Q: What does r²SCAN+D3(BJ)-ATM give for Cs$_6$OTe$_2$ (space group P$\bar{3}$m1, no. 164)?
A: The volume is 42.0 Å³/atom.